r²SCAN+U run on Mn5O8 (space group R-3m) finished: magnetisation μ0M = 0.68 T